Al3O6Y (R3) (-1.2% uniaxial strain along [0001]) was studied in MACE-MPA-0 (machine-learned potential), where its ΔE vs. the undeformed cell equals 1.176 meV atom⁻¹ and its stress along the uniaxial loading direction (positive for tension) equals -3.180 GPa. ordered Sn0.5Si0.5Se2 (C2) (-3% biaxial strain in the (010) plane) was studied in DFT-PBE, where its computed smallest valence-to-conduction band gap at the same k-point equals 0.851 eV.